crystal & case & method & remark & result \\
\hline
an extra Cu atom in amorphous La2Si2O7 & charge 0, mean over cells' lowest sites & r²SCAN & not checked against measurements; a learned potential made the glass; charge or spin leaves the guest in some cells & dissolution energy relative to bulk Cu 2.40 eV; E$_{sol}$ vs. isolated Cu atom -1.50 eV \\
borophosphosilicate glass with three B and two P to 14 Si (modelled as Si28B6P4O75) & one HCl molecule, at one cell's lowest site, centred 2.67 Å from the nearest atom of the undisturbed glass, closest contact H to O 1.48 Å & r²SCAN+rVV10 & not checked against measurements; the glass is a bond-switching model; for the intact gas, which may also react with the glass & solution energy E$_{sol}$ (gas-phase reference, negative = bound) -0.61 eV; E$_{sol}$(with ZPE) − E$_{sol}$(without ZPE) 0.05 eV \\